DFT results

When the Ga vacancy complexed with H in an interstitial position in beta-gallium sesquioxide (C2/m) (gallium site having 4 oxygen neighbours, mean distance 1.84 Å, excess of spin-up over spin-down worth 2 μB at charge 0 and 1 μB at charge -1, charge 0 relaxed to a metastable form) is calculated with DD-r2SCAN (remark: one charge is never the lowest (negative U); the spin is unsure; such values missed their lab check), the vertical emission energy for radiative electron capture at charge state 0 is 2.18 eV and the E_opt (vertical), electron photoionization to the conduction band from charge -1 is 5.00 eV. We ran PBEsol on HSE06 geometries on Co in an interstitial position in diamond cubic elemental silicon (charge 0, spin 1/2, about D3d symmetry, nucleus: Si with 4 Si at 2.36 to 2.37 Å, 3.52 Å from the atom with the most spin, mean of 2 alike) (remark: not HSE06's ground state; another electronic state than HSE06's; not a gapped ground state in this method; the isotropic part lacks core polarization) and found that its ²⁹Si a_iso is -0.32 MHz and its silicon-29 dipolar hyperfine coupling constant (A∥ − A_iso)/2 is -0.08 MHz. We ran r2SCAN on HSE06 geometries on Mn replacing Ga complexed with Sc replacing Ga in wurtzite gallium mononitride (charge 0, spin 2, about Cs symmetry, nucleus: Ga with 4 N at 1.94 to 1.96 Å, 3.12 Å from the atom with the most spin, mean of 2 alike) (remark: the isotropic part lacks core polarization; in a test radical the isotropic part was over 25% off the all-electron value) and found that its Fermi contact term for ⁶⁹Ga is 12.4 MHz and its axial hyperfine coupling constant b of ⁶⁹Ga (with A∥ = a + 2b) is 0.71 MHz. We ran r2SCAN+rVV10 on Gd-doped polar orthorhombic HfO2 (Pca2₁) with Gd on 12.5% of cation sites and charge-compensating vacancies on 3.12% of O sites (biaxially strained (-2%) (001) film, single Hf28Gd4O62 SQS, coherent polarization reversal through the tetragonal structure) (remark: this method missed its lab check; real films switch at far lower fields) and found that its Ec,int from the path's maximum slope, forward direction is 9.2 MV/cm and its intrinsic Ec from the steepest slope of the path (backward) is 2.8 MV/cm.